DFT results

- Cu [Fm-3m], cleavage through a sheet of Ca on Cu sites in the (111) plane, 4.52 Ca per nm² or 1 per 4 primitive cells of the plane, neutral cell, cut between atomic planes 2.06 Å apart: r2SCAN+rVV10 on r2SCAN geometries (remark: not checked against measurements) ideal work of separation to form two relaxed surfaces 1.668 J m-2
- SiMe2(NMe2)2 adsorbed on bare NiAl(110), coverage 1.08 per nm², intact: vdW-DF2 (remark: the same calculation in r2SCAN+rVV10 missed its lab check) E_slab+ads − E_slab − E_ads,free -0.58 eV
- gas-phase reaction YCp2I → YCp2 + I: r2SCAN-D4//PBE0-D3(BJ) (remark: not checked against measurements) bond dissociation enthalpy (BDE) at 298 K 395.8 kJ/mol
- polar orthorhombic (Pca21) HfO₂ with La on 3.12% of the cation sites and F on 1.56% of the anion sites, cell and ions relaxed to zero stress, single Hf₃₁LaO₆₃F SQS cell, single-domain state, 1 along the long axis, 3 along P measured from the fluorite phase: DFT (r2SCAN) (remark: not checked against measurements) C44 93 GPa, C55 89 GPa, C66 130 GPa
- reaction Ir(acac)(CO)2* → Ir(CH3C(O)CC(CH3)O)(CO)2* + H* on Ir(111) precovered with 5.6 CO per nm², 1.61 nm² cell, acac: acetylacetonate: RPBE//rev-vdW-DF2 (remark: this method puts whole depositions too far uphill) ΔEr (each adsorbed species calculated separately) 0.46 eV
- an isolated pair of neutral Mg and Y atoms, lowest electronic state found, relative to the separate atoms: scalar-relativistic CCSD(T) (remark: not checked against measurements) V(r = 0.25 Å) 5517.9 eV, V(r = 0.3 Å) 3597.0 eV, V(r = 0.35 Å) 2459.0 eV, V(r = 0.4 Å) 1756.8 eV, V(r = 0.45 Å) 1299.5 eV, V(r = 0.5 Å) 976.3 eV
- gas-phase dissociative electron attachment e⁻ + GeMe(NH2)3 → GeMe(NH2)2 + NH2⁻: CCSD(T)//ωB97X-D3(BJ) (remark: not checked against measurements) 0 K thermochemical threshold energy 3.11 eV
- tetragonal Al₃Ta intermetallic [I4/mmm], interstitial carbon atom (Cᵢ), D0_22 structure: RPBE (remark: not checked against measurements) formation energy relative to the most stable C site in the extreme Al-rich limit, where a native defect has zero formation energy 0.00 eV, formation energy relative to the most stable C site in the extreme Ta-rich limit, where a native defect has zero formation energy 0.00 eV, formation energy relative to the most stable C site, at the midpoint of the chemical potential range 0.00 eV
- (111)[11̄0] symmetrical tilt grain boundary in C11b WSi₂: RPBE (remark: not checked against measurements) specific grain boundary energy 1.784 J m-2
- Ni3In2S2 [R-3m], r2SCAN structure: DFT (PBEsol) ballistic conductance per unit area across the (0001) plane 0.278 ×10¹⁵ S/m², ballistic conductance per unit area across the (101̄0) plane 0.408 ×10¹⁵ S/m², ballistic conductance per unit area across the (112̄0) plane 0.411 ×10¹⁵ S/m², ballistic conductance per unit area across the (101̄1) plane 0.401 ×10¹⁵ S/m²
- initially bare wurtzite ZnO(10-10), after replacing 3.0 O per nm² by S, reaction O(surface) + H2S(g) → S(surface) + H2O(g), 1.34 nm² cell: HSE06//r2SCAN+rVV10 (remark: not checked against measurements) mean energy change of the reaction on going from zero to this coverage -1.22 eV, ΔEr averaged over the coverage interval starting at 1.5 nm⁻² and ending at this coverage -1.20 eV
- hexagonal TaN (tantalum nitride) [P6̄2m], chlorine diffusing interstitially, at rest Cl takes a site of N and pushes that atom out, in the fastest direction, nearly isotropic: RPBE + harmonic transition-state theory on rescaled r2SCAN geometries and vibrations (remark: not checked against measurements; the small cell strains the interstitial, raising its energy; the small cell strains the saddle, raising its energy; one saddle of the network is mostly a move of host atoms, with an assumed prefactor; a lower path may have been missed; most of the impurity would be trapped at vacancies, so a measured diffusivity would be lower) log₁₀[D(100 °C)/(m² s⁻¹)] -56.0, log₁₀[D(400 °C)/(m² s⁻¹)] -33.8, log₁₀[D(800 °C)/(m² s⁻¹)] -23.6, diffusion activation energy Q (from the slope of the Arrhenius plot at 400 °C) 3.68 eV, log10 of the diffusion pre-exponential factor D0 (m²/s) at 400 °C -6.3